Ga2V3S6 (P-3) | r²SCAN+rVV10 | compression modulus: 75 GPa
NiCrO4 (nickel(II) chromate) (Cmcm), double counting: following, bands: r2scan, kelvin: 600 | r²SCAN+DMFT at 600 K | percentage of magnetic-ion-derived states at the poorer edge of the DMFT gap Eg, reported as 0 if Eg is zero or set by a wide band: 2 %
RhSiSe3Cl (R-3) | r²SCAN+rVV10 | total magnetic moment per atom: 0.00 μB per atom
α-dialuminum trisulfide | DFT-r2SCAN | total magnetic moment per atom: 0.00 μB per atom